* GaAl3N3As (space group P3m1): PET-OMAD-S (machine-learned potential) (remark: without LO-TO splitting) highest Γ-point phonon frequency 699 cm⁻¹
* GaAl4P2As3 (space group Imm2): SOGGA ΔHf -0.37 eV per atom
* TiW3CN3 (space group Pmm2): DFT-r2SCAN D_calc 13.47 g/cm³, average nearest-neighbour interatomic distance 2.161 angstrom, a-axis lattice constant 2.807 angstrom, lattice constant b 2.882 angstrom, c lattice constant 9.956 angstrom, average Ti-site bond length (6 nearest neighbors) 2.176 angstrom
* ScInN2 (space group R-3m), biaxially strained by -0.75% in the (0001) plane: DFT-PBEsol mean atomic volume 11.7 Å³/atom
* Ti4Pt4In2BiSb (space group I-4), uniaxial [110] strain of +1.5%: DFT-r2SCAN (remark: doubtful) mean clamped-ion dielectric constant 20.30, long-wavelength index of refraction (isotropic average) 4.505
* NbWMo2Si8 (space group P4/mmm): DFT-PBEsol (remark: without LO-TO splitting) highest Γ-point phonon frequency 432 cm⁻¹
* NbMoSi (space group P-62m): MS2 near-Fermi-level density of states (DOS, window half-width ≈ 0.2 eV) 0.371 states/eV per atom
* Cs2MoOBr5 (space group I4mm), biaxially strained by -3% in the (001) plane: PBEsol+SOC highest spin moment of any atom 0.793 μB, maximum on-site orbital magnetic moment (absolute value) 0.024 μB
* LaRhGa3 (space group I4mm): DFT-HSE06 near-Fermi-level density of states (DOS, window half-width ≈ 0.2 eV) 0.500 states/eV per atom
* Sc2TiN3 (space group I4/mmm): r2SCAN+SOC near-Fermi-level density of states (DOS, window half-width ≈ 0.2 eV) 0.218 states/eV per atom
* In5Al2P7 (space group R3m): DFT-PBEsol electron effective mass 0.09 m_e
* Zn3Ir (space group I4/mmm), on the lattice of Zn3Al: DFT-HSE06 near-Fermi-level density of states (DOS, window half-width ≈ 0.2 eV) 0.334 states/eV per atom, Fermi-surface average of vF 7.976 10⁵ m/s